Simulation summary

Formula, Symmetry, Method, Volume [Å³/atom]
Fe₂Ni, "P-3m1, trigonal", DFT (PBE), 12